Calculated properties

r2SCAN on HSE06 geometries gives Be incorporated on the Ga sublattice in β-gallium sesquioxide (C2/m) (charge +1, spin 1, on the Ga site with 4 O at a mean 1.84 Å, about C1 symmetry, nucleus: Be with 4 O at 1.59 to 1.79 Å, part of the defect, 1.79 Å from the atom with the most spin) (remark: a lower, rearranged state exists) a ⁹Be isotropic hyperfine interaction constant a of 3.32 MHz, a ⁹Be anisotropic hyperfine parameter b (A∥ = a + 2b) of 0.54 MHz, a ⁹Be nuclear quadrupolar coupling constant C_Q of -0.84 MHz and a site spin magnetisation (Voronoi-cell integration) of -0.016 electrons. DD-PBE0 on HSE06 geometries gives a complex of Be at a substitutional site and a lattice vacancy in diamond (carbon) (charge -3, spin 1/2, about Cs symmetry, nucleus: Be with 3 C at 1.78 to 1.82 Å, part of the defect, 2.2 Å from the atom with the most spin) a ⁹Be isotropic hyperfine interaction constant a of 6.47 MHz, a ⁹Be anisotropic hyperfine parameter b (A∥ = a + 2b) of 0.56 MHz, a ⁹Be nuclear quadrupolar coupling constant C_Q of 0.39 MHz and a site spin magnetisation (Voronoi-cell integration) of -0.002 electrons. HSE predicts that a complex of Mn incorporated on the Ga sublattice and Be in an interstitial position in wurtzite gallium mononitride (charge +1, spin 5/2, about Cs symmetry, nucleus: Be with 3 N at 1.66 to 1.72 Å, 4 Ga at 2.27 to 2.61 Å and 1 Mn at 2.28 Å, part of the defect, 2.28 Å from the atom with the most spin) has a ⁹Be isotropic hyperfine interaction constant a of 0.46 MHz, a ⁹Be anisotropic hyperfine parameter b (A∥ = a + 2b) of -0.82 MHz, a ⁹Be nuclear quadrupolar coupling constant C_Q of 1.83 MHz, a η_Q of 0.25, a site spin magnetisation (Voronoi-cell integration) of 0.023 electrons and a s-orbital spin population in the atom's PAW sphere of -0.002 electrons. HSE predicts that Be on B's site next to Be on B's site in h-BN (P63/mmc) (at the measured lattice, charge 0, spin 1, about C1 symmetry, nucleus: Be with 3 N at 1.60 to 1.65 Å, part of the defect, 1.6 Å from the atom with the most spin) has a ⁹Be isotropic hyperfine interaction constant a of 4.94 MHz, a ⁹Be anisotropic hyperfine parameter b (A∥ = a + 2b) of -0.70 MHz, a ⁹Be nuclear quadrupolar coupling constant C_Q of 1.51 MHz, a η_Q of 0.11, a site spin magnetisation (Voronoi-cell integration) of 0.007 electrons and a s-orbital spin population in the atom's PAW sphere of -0.007 electrons.